Simulation summary

* gaseous In(dmae), name: (2-dimethylaminoethoxo)indium: ωB97X-D3(BJ) In–O separation 2.070 Å, In–N separation 2.531 Å, θ_N-In-O 75 degrees
* second transition state in the aqueous cleavage of the In-O bond of In(OH)2(H2O)-OGa(OH)2(H2O) (a cluster model of an oxide of In, Ga, Zn or Sn, such as IGZO or ITO) by H3PO4, 3 further explicit waters, etchant at 1 mol/L, a path on which the metal first binds the new group; at this point: 2 H transfers: B3LYP-D4/C-PCM interatomic distance r(In-O) for the bond to the departing group 2.169 Å, magnitude of the imaginary frequency ν‡ 741 cm⁻¹
* the second transition state in the aqueous cleavage of the In-O bond of In(OH)2(H2O)-OZn(OH)(H2O)2 (a cluster model of an oxide of In, Ga, Zn or Sn, such as IGZO or ITO) by HCl, 3 further explicit waters, etchant at 1 mol/L, its parts already together, a path on which the metal first binds the new group; at this point: H transfer: B3LYP-D4/C-PCM interatomic distance r(In-O) for the bond to the departing group 2.306 Å, magnitude of the imaginary frequency ν‡ 397 cm⁻¹
* third transition state in the aqueous cleavage of the In-O bond of In(OH)2(H2O)-OZn(OH)(H2O)2 (a cluster model of an oxide of In, Ga, Zn or Sn, such as IGZO or ITO) by HCl, 3 further explicit waters, etchant at 1 mol/L, its parts already together, a path on which the metal first binds the new group; at this point: In-O breaks: B3LYP-D4/C-PCM interatomic distance r(In-O) for the bond to the departing group 3.134 Å, magnitude of the imaginary frequency ν‡ 82 cm⁻¹
* gaseous In(thd), thd: 2,2,6,6-tetramethyl-3,5-heptanedionato: PBE0-D3(BJ) d(In-O), centre to ligand 2.225 Å, IAO net atomic charge on the central indium atom 0.51 e, central-atom In charge from Bader charge analysis 0.76 e
* gaseous In(O)Me⁻, doublet, anion of: methyloxoindium: ωB97X-D3(BJ) In–O separation 1.919 Å, In–C separation 2.249 Å, θ_C-In-O 123 degrees
* intermediate in the aqueous cleavage of the In-O bond of In(OH)2(H2O)-OSn(OH)3 (a cluster model of an oxide of In, Ga, Zn or Sn, such as IGZO or ITO) by HF, 3 further explicit waters, etchant at 1 mol/L, a path on which the metal first binds the new group; at this point: with the bond whole and a new group other than water on the metal: B3LYP-D4/C-PCM interatomic distance r(In-O) for the bond to the departing group 2.183 Å, In–F bond distance (new bond) 2.079 Å, angle θ between the newly formed bond and the bond to the leaving group (LG) 87 degrees
* second intermediate in the aqueous cleavage of the In-O bond of In(OH)2(H2O)-OGa(OH)2(H2O) (a cluster model of an oxide of In, Ga, Zn or Sn, such as IGZO or ITO) by HF2⁻, 3 further explicit waters, etchant at 1 mol/L, a path on which the metal first binds the new group; at this point: with the bond whole and a new group other than water on the metal: B3LYP-D4/C-PCM interatomic distance r(In-O) for the bond to the departing group 2.204 Å
* first transition state in the aqueous cleavage of the In-O bond of In(OH)2(H2O)-OZn(OH)(H2O)2 (a cluster model of an oxide of In, Ga, Zn or Sn, such as IGZO or ITO) by oxalic acid, 3 further explicit waters, etchant at 1 mol/L, a path on which the metal first binds the new group; at this point: In-O forms: B3LYP-D4/C-PCM interatomic distance r(In-O) for the bond to the departing group 2.143 Å, magnitude of the imaginary frequency ν‡ 80 cm⁻¹, internuclear distance of the nascent In–O bond 3.059 Å, bond angle between the attacking and departing groups 81 degrees
* gaseous In(OMe): PBE0-D3(BJ) d(In-O), centre to ligand 2.004 Å, IAO net atomic charge on the central indium atom 0.51 e, central-atom In charge from Bader charge analysis 0.71 e
* the transition state in the aqueous cleavage of the In-O bond of In(OH)2(H2O)-OIn(OH)2(H2O) (a cluster model of In2O3) by acid hydrolysis with H3O⁺, 3 further explicit waters, etchant at 1 mol/L, hydrolysis; at this point: In-O breaks: B3LYP-D4/C-PCM interatomic distance r(In-O) for the bond to the departing group 2.979 Å, magnitude of the imaginary frequency ν‡ 113 cm⁻¹
* the fourth transition state in the aqueous cleavage of the In-O bond of In(OH)2(H2O)-OIn(OH)2(H2O) (a cluster model of In2O3) by H3PO4, 3 further explicit waters, etchant at 1 mol/L, a path on which the metal first binds the new group; at this point: In-O breaks: B3LYP-D4/C-PCM interatomic distance r(In-O) for the bond to the departing group 2.958 Å, magnitude of the imaginary frequency ν‡ 105 cm⁻¹
* the third transition state in the aqueous cleavage of the In-O bond of In(OH)2(H2O)-OSn(OH)3 (a cluster model of an oxide of In, Ga, Zn or Sn, such as IGZO or ITO) by oxalic acid, 3 further explicit waters, etchant at 1 mol/L, a path on which the metal first binds the new group; at this point: In-O breaks: B3LYP-D4/C-PCM interatomic distance r(In-O) for the bond to the departing group 2.814 Å, magnitude of the imaginary frequency ν‡ 92 cm⁻¹